[r2SCAN] ZrRhPtAu (Pmmm): unscreened plasma energy of the conduction electrons = 2.51 eV, minimum principal-axis bare plasma energy ħω_p,min = 2.31 eV, lowest volume plasmon energy E_p = 12.85 eV, fraction of incident sunlight absorbed by an opaque specimen = 42 %, luminous transmittance of a 10 nm thick film = 9 %, width of the hyperbolic region = 0.00 eV
[r²SCAN+rVV10] C12H24Cl2CuN4O18Sr2 (P-1): B_0 = 23 GPa